Crystal, Space group, System, Method, Remark, Calculated band gap [eV]
Sr2CuZn2Sb3, P63/mmc, at 0.5 GPa, B3LYP, doubtful, 0.19